| Crystal | Case | Method | Remark | Gallium 2p3/2 core-level binding-energy shift relative to gas-phase TEG Ga bonded to 3 C [eV] | Initial-state part of the Ga 2p3/2 shift (relative to Ga bonded to 3 C in gaseous GaEt3) [eV] | Final-state (screening) part of the Ga 2p3/2 shift (relative to Ga bonded to 3 C in gaseous GaEt3) [eV] |
|---|---|---|---|---|---|---|
| pristine β-Ga2O3(010) | Ga atom (in C4H10Ga; bonded to 2 C, and to 2 O of the surface) of reacted GaEt3 (split into C4H10Ga (on O) and C2H5 (on Ga)), coverage 0.73 per nm² | r2SCAN ΔSCF on r2SCAN+rVV10 geometries | not checked against measurements; the surface is metastable, as it has a lower form; other products may be lower | 0.12 | 1.07 | -0.95 |